HfZrTiRuN4 in P2/m, #10, 1/1 superlattice
functional: PET-MAD-S 1.6 (machine-learned potential)
K0: 248 GPa